{"formula": "WGeAs", "sg": "C2/m", "case": "(100) surface, 12.0 Å film", "xc": "PBEsol", "γ_surf [J m-2]": 1.7}
{"formula": "monoclinic LaNdAl₂O₂Se₄", "sg": "No. 8", "xc": "revM11", "magnetic moment per atom [μ_B/atom]": 0.3}
{"formula": "CaLa3In12", "sg": "P4/mmm", "case": "neutral La interstitial, 32-atom cell", "xc": "LDA", "remark": "doubtful: a label or description may not fit the structure that was computed", "density of states within about 0.4 eV of the Fermi energy [states/eV per atom]": 0.501}
{"formula": "MgHN", "sg": "Ama2", "case": "(110) surface, 8.8 Å film", "xc": "rev-vdW-DF2", "valence band maximum below the vacuum level [eV]": 4.8}
{"formula": "orthorhombic La₂STe₂", "sg": "No. 36", "case": "(100) facet, 9.0 Å thick film", "xc": "vdW-DF3-opt1", "E_vac − E_CBM [eV]": 3.5}
{"formula": "tetragonal intermetallic CrIr₈", "sg": "No. 139", "case": "Au-on-Ir substitution (next to 1 Cr and 11 Ir), substitution level 1/24", "xc": "PET-MAD-S 1.6 (machine-learned potential)", "energy of substitution [eV]": 1.1}
{"formula": "monoclinic HfSi₂ (hafnium silicide)", "sg": "No. 15", "case": "Be-on-Si substitution (next to 4 Hf and 4 Si), substitution level 1/20", "xc": "LAK", "remark": "doubtful: it includes the strain energy of another functional's geometry", "energy of substitution [eV]": 0.3}
{"formula": "intermetallic TiVAl₂", "case": "(100) film, ~8 Å slab cut parallel to {110} of the tetragonal parent structure, with Ga occupying the outermost Al sites", "xc": "HSE06", "density of states within about 0.2 eV of the Fermi energy [states/eV per atom]": 0.551}
{"formula": "Ti3Ni3GeSi2", "case": "(10-10) film, about 10 Å thick (on the ordered crystal's own axes), with Sn for the outermost Si", "xc": "HISS", "calculated bandgap energy [eV]": 0.0}
{"formula": "cubic intermetallic V₆AlSn", "sg": "No. 200", "case": "neutral Sn vacancy, 32 atoms per supercell", "xc": "r2SCAN", "remark": "doubtful: the average over energy may be far from the value at the Fermi level itself, and can even change the other way", "density of states within about 0.4 eV of the Fermi energy [states/eV per atom]": 1.433}
{"formula": "TiNi3Zn2", "sg": "P-3m1", "xc": "r2SCAN", "unit-cell edge length a [Å]": 4.090, "unit-cell parameter c [Å]": 9.983}
{"formula": "SnGe2", "sg": "I41/amd", "xc": "r2SCAN+SOC", "remark": "doubtful: it includes the strain energy of another functional's geometry", "formation energy per atom [eV atom⁻¹]": 0.1}
{"formula": "monoclinic Pb₅CdSe₆ (lead cadmium selenide)", "sg": "No. 12", "case": "(010) facet, 12.8 Å thick film", "xc": "PBEsol", "calculated lowest direct band-gap energy E_dir [eV]": 0.992}
{"formula": "rhombohedral In₃Ga₂P₄Sb", "sg": "No. 160", "xc": "PBEsol", "V/N [Å³ per atom]": 25}
{"formula": "orthorhombic ScSn₂Ge (scandium tin germanide)", "sg": "No. 63", "xc": "PBEsol", "formation energy per atom [eV atom⁻¹]": -0.3}
{"formula": "monoclinic In₂PSb", "sg": "No. 11", "case": "(010) facet, 5.5 Å thick film", "xc": "r2SCAN", "density of states within about 0.2 eV of the Fermi energy [states/eV per atom]": 0.505}
{"formula": "rhombohedral Zr₂Rh₃Si (zirconium rhodium silicide)", "sg": "No. 166", "case": "neutral Rh on the Si site, vs. pure elements, 24 atoms/cell", "xc": "PET-MAD-S 1.6 (machine-learned potential)", "remark": "doubtful", "ΔEf [eV]": 1.6}
{"formula": "tetragonal intermetallic Ir₂Rh", "sg": "No. 141", "xc": "optB88-vdW", "density of states within about 0.4 eV of the Fermi energy [states/eV per atom]": 1.062}
{"formula": "rhombohedral AuIn₂Sn₂Sb (gold indium tin antimonide)", "sg": "No. 166", "xc": "PBEsol", "V/N [Å³ per atom]": 25}
{"formula": "trigonal intermetallic Pt₂Al₃", "sg": "No. 164", "case": "Y-on-Pt substitution, substitution level 1/12", "xc": "r2SCAN+SOC", "density of states within about 0.4 eV of the Fermi energy [states/eV per atom]": 0.194}
{"formula": "tetragonal intermetallic MgPtIn", "sg": "No. 107", "xc": "r2SCAN", "formation energy per atom [eV atom⁻¹]": -0.6}
{"formula": "tetragonal WV₂O₆ (tungsten vanadium oxide)", "sg": "No. 136", "case": "(001) facet, 4.3 Å thick film", "xc": "HSE06", "valence band maximum below the vacuum level [eV]": 4.3}
{"formula": "orthorhombic HgZnSTe", "sg": "No. 24", "xc": "GAM", "calculated width of the largest electronic gap close to EF [eV]": 0.609, "calculated gap between the highest occupied and lowest unoccupied levels [eV]": 0.609}
{"formula": "η-AuSn₄", "sg": "No. 68", "case": "(010) facet, 11.8 Å thick film", "xc": "HSEsol", "remark": "doubtful: it includes the strain energy of another functional's geometry", "γ_surf [J m-2]": 0.4}
{"formula": "orthorhombic intermetallic SrAuAg", "sg": "No. 62", "case": "(110) facet, 6.0 Å thick film", "xc": "r2SCAN+SOC", "density of states within about 0.2 eV of the Fermi energy [states/eV per atom]": 0.297}
{"formula": "trigonal Ta₂WCN₂", "sg": "No. 156", "xc": "AM05", "density of states within about 0.4 eV of the Fermi energy [states/eV per atom]": 0.138}
{"formula": "hexagonal intermetallic ZrCuGa", "sg": "No. 187", "case": "(112̄0) facet, 6.2 Å thick film", "xc": "r2SCAN+D3(BJ)-ATM", "E_vac − EF [eV]": 4.3}
{"formula": "Cu4InGaAl2S8", "sg": "Amm2", "xc": "SevenNet-0 (machine-learned potential)", "vt (polycrystal) [km/s]": 2.605, "elastic Debye temperature θD [K]": 323.3}
{"formula": "monoclinic MoGaO₃ (molybdenum gallium oxide)", "sg": "No. 15", "case": "(110) facet, 13.4 Å thick film", "xc": "HSE06", "remark": "not the ground state", "calculated bandgap energy [eV]": 1.8}
{"formula": "tetragonal BaYCo₄P₄ (barium yttrium cobalt phosphide)", "sg": "No. 123", "case": "(101) facet, 10.6 Å thick film", "xc": "r2SCAN", "density of states within about 0.2 eV of the Fermi energy [states/eV per atom]": 0.538}
{"formula": "trigonal intermetallic Li₃AcBi₂", "sg": "No. 164", "xc": "PET-MAD-S 1.6 (machine-learned potential)", "bulk modulus K [GPa]": 31}
{"formula": "monoclinic intermetallic La₄RhIn", "sg": "No. 15", "case": "Cd-on-In substitution, substitution level 1/4", "xc": "r2SCAN", "unit-cell edge length a [Å]": 9.023, "b lattice parameter [Å]": 14.57, "unit-cell parameter c [Å]": 6.267, "average distance from the dopant site to its 10 nearest neighbors [Å]": 3.505, "relative change in mean atomic volume [%]": -0.238}